| Formula | Case | Functional | Remark | Adsorption energy before reaction (negative if bound) [eV] | Reaction energy (from the separated reactants to the separated products) [eV] | Reaction energy (from the separated reactants to the separated products, at the best site found) [eV] | Reaction energy (from the separated reactants to the adsorbed products, before desorption) [eV] | Desorption energy of the gaseous product [eV] |
|---|---|---|---|---|---|---|---|---|
| (101) face of α-cristobalite (SiO2) bearing 4.9 single silanols (≡Si–OH) per square nanometre | reaction La-O-H* + GaMe3 → La-O-GaMe2* + CH4 (next cycle's ligand exchange; following O-H* + LaCp3 → O-La(C5H5)2* + CpH and then O-La(C5H5)2* + H2O → O-La(C5H5)(OH)* + CpH and then O-La(C5H5)(OH)* + H2O → O-La(OH)2* + CpH; the grafted La is bonded to two O and two OH of the surface), A_cell = 1.63 nm² | r2SCAN+rVV10 | not checked against measurements; the starting surface has a lower form | -1.41 | -1.18 | -1.32 | -1.30 | 0.11 |